Calculated properties

At the r2SCAN on r2SCAN+rVV10 geometries level, an isolated slab with 6 metal-atom layers built from bulk P42/nmc ZrO2 in the (101) orientation (Al one cation layer below the outermost, 2 Al-for-Zr substitution and 1 missing O per 45 Å² cell, nothing adsorbed, axes of the 3.6 × 3.6 × 5.2 Å cell) (remark: the same calculation in r2SCAN+rVV10 missed its lab check; the doped film is only metastable with the dopants in the middle) shows a dopant site energy relative to the mid-film position (negative = more stable) of -0.534 eV per Al.
According to PBEsol on r2SCAN+rVV10 geometries, a free-standing (100) film of 6 cation layers cut from polar orthorhombic (Pca21) HfO2 (polar axis c, 1×2 cell, bare, doped with 1 Al for Hf and 1 interstitial H per 51 Å² cell, dopants in the outermost cation layer) (remark: the same calculation in r2SCAN+rVV10 missed its lab check; the doped film is only metastable; the doped film is only metastable with the dopants in the middle) has a dopant site energy relative to the mid-film position (negative = more stable) of -1.536 eV per Al.